Calculated properties

NaCoO2 (R3m); r2SCAN+U; ρ_calc: 5.02 g/cm3; energy above the convex hull of competing phases: 35 meV/atom
tetragonal Ba2H2ICl (P4mm); r2SCAN+rVV10, for one domain at 0 K; magnitude of d_33 along [001]: 20.0 pC/N
trigonal Tl4Cd5Cs (P-3m1); DFT (r2SCAN); ΔH_f: -0.03 eV per atom
Ba2TiSnO6 (Fm-3m), temperature: 600, bands: hse06, carriers: electrons, doping: 21; perturbation theory (r2SCAN); ion-clamped dielectric constant passed to AMSET: 4.9